formula & method & remark & result \\
\hline
Zn(0001) on HfO2(110) (polar orthorhombic hafnia structure) & r²SCAN+rVV10 & this method failed a lab check: a work of adhesion's change between two substrates & work of separation 1.02 J/m²; work of adhesion (at most twice the metal's surface energy) 1.02 J/m²; contact angle 41 degrees \\
Hf2Si on Si(111), with segregated S & DFT (r2SCAN) & - & interface energy 0.63 J/m² \\
Ag(001) on PbWO4(101) (scheelite structure) & r²SCAN+rVV10 & this method failed a lab check: a work of adhesion's change between two substrates & work of separation 0.51 J/m²; work of adhesion (at most twice the metal's surface energy) 0.51 J/m²; contact angle 127 degrees \\
AgAlSe$_2$ (101)/MgGeP$_2$ (101) heterostructure, fit 2 & hybrid DFT (HSE06) & this method missed its lab check & valence offset (film less substrate) -0.38 eV; conduction offset (film less substrate) -0.15 eV \\